crystal & system & theory & remark & Ga 2p3/2 core-level shift with respect to the substrate line [eV] & Ga 2p3/2 XPS shift due to initial-state effects, measured from the substrate's own peak [eV] & final-state contribution to the Ga 2p3/2 core-level shift relative to the substrate peak [eV] \\
\hline
clean (010) surface of β-Ga$_2$O$_3$ & surface Ga atom (bonded to 5 O; 1.7 Å below the adsorbate-free surface's top heavy atom) beside reacted AlCl3 (split into AlCl2 (on Ga and O) and Cl (on Ga)), adsorption density 0.73 nm⁻² & r2SCAN ΔSCF on r2SCAN+rVV10 geometries & its lab check passed, but had no case like this; the surface is metastable, as it has a lower form; other products may be lower & 0.58 & 0.60 & -0.02 \\